Computed values

Compound & Symmetry & System & Theory & Remark & Result \\
\hline
aluminum nitride (AlN) & P63mc & ordered alloy formed by replacing 1 out of every 8 Al atoms with Fe, hexagonal wurtzite, P3m1-symmetric Al7FeN8 cell with no net charge, shear deformation in the (10-10)[-12-10] system, otherwise stress-free & DFT (r2SCAN) & - & shear-induced dilatation at 1.4% shear strain 0.0 %; shear-induced dilatation at 3.5% shear strain 0.0 %; shear-induced dilatation at 7% shear strain -0.1 %; shear-induced dilatation at 10.5% shear strain -0.4 %; shear-induced dilatation at 14% shear strain -0.7 %; shear-induced dilatation at 17.5% shear strain -1.2 % \\
silicon (Si) & Fd-3m & ordered alloy formed by replacing 1 out of every 32 Si atoms with Sn, I-43m Si31Sn cell, zero net charge, (111)[11-2] shear deformation with all other strains free to relax & DFT (r2SCAN) & - & shear-induced dilatation at 1.4% shear strain 0.0 %; shear-induced dilatation at 3.5% shear strain 0.0 %; shear-induced dilatation at 7% shear strain -0.1 %; shear-induced dilatation at 10.5% shear strain -0.3 %; shear-induced dilatation at 14% shear strain -0.6 %; shear-induced dilatation at 17.5% shear strain -1.0 % \\
nickel monosilicide (NiSi) & Pnma & isostructural with MnP, b axis shortest and c longest, compressed in the [100] direction and otherwise free to deform & DFT (r2SCAN) & - & volumetric strain (expansion positive) under 0.8% compressive strain -0.3 %; volumetric strain (expansion positive) under 2% compressive strain -0.7 %; volumetric strain (expansion positive) under 4% compressive strain -1.3 %; volumetric strain (expansion positive) under 6% compressive strain -2.1 %; volumetric strain (expansion positive) under 8% compressive strain -2.9 %; volumetric strain (expansion positive) under 10% compressive strain -3.5 % \\
Ir & Fm-3m & in compression along [100], other stresses relaxed & DFT (r2SCAN) & past the first instability in r2SCAN & volumetric strain (expansion positive) under 10% compressive strain -3.0 %; volumetric strain (expansion positive) under 12% compressive strain -3.1 %; volumetric strain (expansion positive) under 14% compressive strain -2.7 %; volumetric strain (expansion positive) under 15% compressive strain -2.4 %; volumetric strain (expansion positive) under 16% compressive strain -1.9 % \\
HfO2 & P21/c & baddeleyite structure, axes a < b < c, β = 100°, in biaxial tension in (010), equal strains in the plane, free along its normal & DFT (r2SCAN) & - & change in volume when biaxially strained by 0.8% 0.9 %; change in volume when biaxially strained by 2% 2.2 %; change in volume when biaxially strained by 3% 3.4 %; change in volume when biaxially strained by 4% 4.6 % \\
carbon (C) & P63/mmc & layered graphitic form, fully relaxed tensile deformation in the [2-1-10] direction & r2SCAN+rVV10 & - & dilatation at 25% applied strain in tension 20.1 %; dilatation at 27.5% applied strain in tension 21.4 %; dilatation at 30% applied strain in tension 22.6 %; dilatation at 32.5% applied strain in tension 24.0 %; dilatation at 35% applied strain in tension 25.9 %; dilatation at 37.5% applied strain in tension 27.2 % \\
nickel monoaluminide (NiAl) & Pm-3m & uniaxial strain ⊥ (100), zero transverse strain & DFT (r2SCAN) & run without spin, though a magnetic state lies lower at the highest stress; past the first instability in r2SCAN & dilatation at 57% applied strain in tension 57.0 %; dilatation at 60% applied strain in tension 60.0 %; dilatation at 63% applied strain in tension 63.0 %; dilatation at 66% applied strain in tension 66.0 % \\
tantalum nitride (TaN) & P-6m2 & WC-type, [0001] tension under a constant hydrostatic tensile stress of 2 GPa, other stress components relaxed, stress and strain relative to the hydrostatic state & DFT (r2SCAN) & past the first instability in r2SCAN & dilatation at 32.5% applied strain in tension 28.1 %; dilatation at 35% applied strain in tension 30.6 %; dilatation at 37.5% applied strain in tension 32.6 % \\
ZrO2 & P42/nmc & tetragonal structure, in tension along [001], other stresses relaxed & DFT (r2SCAN) & past the first instability in r2SCAN & dilatation at 20% applied strain in tension 16.8 %; dilatation at 22.5% applied strain in tension 19.0 % \\
tantalum (Ta) & Im-3m & compressive loading in the [100] direction, uniaxial stress state & DFT (r2SCAN) & - & volumetric strain (expansion positive) under 0.8% compressive strain -0.2 %; volumetric strain (expansion positive) under 2% compressive strain -0.5 %; volumetric strain (expansion positive) under 4% compressive strain -0.9 %; volumetric strain (expansion positive) under 5% compressive strain -1.0 %; volumetric strain (expansion positive) under 5.5% compressive strain -0.9 %; volumetric strain (expansion positive) under 6% compressive strain -0.9 % \\
gallium arsenide (GaAs) & F-43m & stretched along [210], otherwise unconstrained & DFT (r2SCAN) & - & dilatation at 1% applied strain in tension 0.5 %; dilatation at 2.5% applied strain in tension 1.2 %; dilatation at 5% applied strain in tension 2.5 %; dilatation at 7.5% applied strain in tension 3.8 %; dilatation at 10% applied strain in tension 5.1 %; dilatation at 12.5% applied strain in tension 6.3 % \\
magnesium oxide (MgO) & Fm-3m & (111)[1-10] shear loading, all other σij = 0 & DFT (r2SCAN) & past the first instability in r2SCAN & shear-induced dilatation at 17.5% shear strain 3.8 %; shear-induced dilatation at 21% shear strain 5.3 %; shear-induced dilatation at 24.5% shear strain 7.0 %; shear-induced dilatation at 26.2% shear strain 7.9 %; shear-induced dilatation at 28% shear strain 8.9 %; shear-induced dilatation at 31.5% shear strain 10.9 % \\
germanium (Ge) & Fd-3m & compressive loading in the [100] direction, uniaxial stress state & DFT (r2SCAN) & - & volumetric strain (expansion positive) under 12% compressive strain -4.5 %; volumetric strain (expansion positive) under 14% compressive strain -5.0 %; volumetric strain (expansion positive) under 16% compressive strain -5.4 %; volumetric strain (expansion positive) under 18% compressive strain -6.0 %; volumetric strain (expansion positive) under 20% compressive strain -6.6 %; volumetric strain (expansion positive) under 22% compressive strain -7.2 % \\
tungsten (W) & Im-3m & uniaxial strain ⊥ (100), zero transverse strain & DFT (r2SCAN) & past the first instability in r2SCAN & dilatation at 36% applied strain in tension 36.0 % \\
cobalt disilicide (CoSi2) & Fm-3m & C1 (fluorite) structure, fully relaxed tensile deformation in the [100] direction & DFT (r2SCAN) & run without spin, though a magnetic state lies lower at the highest stress & dilatation at 1% applied strain in tension 0.2 %; dilatation at 2.5% applied strain in tension 0.6 %; dilatation at 5% applied strain in tension 1.2 %; dilatation at 7.5% applied strain in tension 1.9 %; dilatation at 10% applied strain in tension 2.6 %; dilatation at 12.5% applied strain in tension 3.2 % \\
indium phosphide (InP) & F-43m & compressive loading in the [100] direction, uniaxial stress state & DFT (r2SCAN) & - & volumetric strain (expansion positive) under 24% compressive strain -8.1 %; volumetric strain (expansion positive) under 26% compressive strain -9.1 %; volumetric strain (expansion positive) under 28% compressive strain -10.2 %; volumetric strain (expansion positive) under 30% compressive strain -11.3 % \\